Simulation summary

baddeleyite-type HfO2, Cu at an interstitial site complexed with O-site S by HSE06 (remark: the host may rearrange around S_O–Cu_i(+8); S_O–Cu_i(+8) may not be converged; a level of S_O–Cu_i may be missing) => net spin moment (charge +8) 1 μB
low quartz (SiO2), Cu at an interstitial site complexed with Si-site Mg by HSE06 (remark: Mg_Si–Cu_i(+1) can rearrange into a lower defect; Mg_Si–Cu_i can rearrange into a lower defect; another spin is within 0.1 eV) => net spin moment (charge +1) 2 μB